r²SCAN predicts that P21/c-phase Hf0.5Zr0.5O2 doped with niobium (12.5% of cation sites), charge-balanced by cation vacancies (3.12% of cation sites) (0 GPa, Zr14Hf13Nb4O64 quasirandom supercell, single configuration) (remark: not checked against measurements) has an energy above the polar orthorhombic phase (Pca2_1) of -63.8 meV per formula unit.